We ran transition-state theory on r2SCAN+rVV10 on bis(acetylacetonato)dioxomolybdenum adsorbed on a full inhibitor layer of aniline (bound by aniline → C6H6N* + ½ H2; 4.5 per nm²) on bare TiN(100) (1.78 nm² cell, gas at 10 Pa) (remark: not checked against measurements; its electronic state is in doubt; with estimated vibrations) and found that its log10 of the equilibrium fractional coverage by the intact molecule, ignoring reactions (250 °C) is -9.0.
When (cyclopentadienyl)tris(dimethylamido)hafnium adsorbed on a full inhibitor layer of aniline (bound by aniline → C6H6N* + ½ H2; 2.7 per nm²) on bare W(110) (1.48 nm² cell, gas at 10 Pa) is calculated with transition-state theory on r2SCAN+rVV10 (remark: not checked against measurements; with estimated vibrations), the log10 of the equilibrium fractional coverage by the intact molecule, ignoring reactions (250 °C) is -6.8.
We ran transition-state theory on ωB97M-V//r2SCAN+rVV10 on trichloro(cyclopentadienyl)hafnium adsorbed on a full inhibitor layer of acetylacetone (enol) (bound by Hacac + OH* → C5H7O2* + H2O; 3.3 per nm²) on amorphous HfO2 with 6.7 OH per nm² (1.19 nm² cell, gas at 10 Pa) (remark: not checked against measurements; one patch of a glass that a learned potential made; with estimated vibrations) and found that its log10 of the equilibrium fractional coverage by the intact molecule, ignoring reactions (250 °C) is -8.2.
We ran transition-state theory on r2SCAN+rVV10 on Mo(CO)6 adsorbed on Cu(100)(c(2×2))-Cl with Cl at θ = 0.5 in hollow sites of fourfold coordination (10 Pa gas pressure, 1.01 nm² cell) (remark: not checked against measurements) and found that its log10 of the equilibrium fractional coverage by the intact molecule, ignoring reactions (250 °C) is -9.4.
When tricarbonyl(trimethylenemethane)ruthenium adsorbed on a full inhibitor layer of (dimethylamino)dimethyl(octyl)silane (bound by SiMe2(nOct)(NMe2) + H* → SiC10H23* + C2H7N; 2.8 per nm²), less one molecule per cell, on a-SiO2 (4.1 OH/nm²) (10 Pa gas pressure, 1.45 nm² cell) is calculated with transition-state theory on ωB97M-V//r2SCAN+rVV10 (remark: not checked against measurements; one patch of a glass that a learned potential made; the reference layer relaxed to a lower form; the slab has a lower form; with estimated vibrations), the log10 of the equilibrium fractional coverage by the intact molecule, ignoring reactions (250 °C) is -6.9.
We ran transition-state theory on HSE06-D3(BJ)//r2SCAN+rVV10 on tricarbonyl(trimethylenemethane)ruthenium adsorbed on a full inhibitor layer of aniline (bound by aniline + OH* → C6H6N* + H2O; 2.7 per nm²), less one molecule per cell, on OH-terminated a-MoO3 (4.1 OH/nm²) as a model for molybdenum native oxide (10 Pa gas pressure, 1.46 nm² cell) (remark: not checked against measurements; one patch of a glass that a learned potential made; with estimated vibrations) and found that its log10 of the equilibrium fractional coverage by the intact molecule, ignoring reactions (250 °C) is -3.9.
We ran transition-state theory on HSE06-D3(BJ)//r2SCAN+rVV10 on H2 adsorbed on amorphous WO3 with 4.1 OH per nm² (a model of tungsten's native oxide), carrying the product of O-H* + Mo(MeCp)(CO)2(NO) → O-Mo(CO)2(NO)* + MeCpH (10 Pa gas pressure, 1.46 nm² cell) (remark: not checked against measurements; includes a rearrangement of the surface; one patch of a glass that a learned potential made; the precursor's own reaction is doubtful) and found that its log10 of the equilibrium fractional coverage by the intact molecule, ignoring reactions (250 °C) is -7.0.
When tetrakis(tert-butoxo)hafnium adsorbed on a full inhibitor layer of (dimethylamino)trimethylsilane (bound by SiMe3(NMe2) → SiC5H14N* + ½ H2; 1.9 per nm²) on clean Ru(0001) (10 Pa gas pressure, 1.57 nm² cell) is calculated with transition-state theory on r2SCAN+rVV10 (remark: not checked against measurements; with estimated vibrations), the log10 of the equilibrium fractional coverage by the intact molecule, ignoring reactions (250 °C) is -10.2.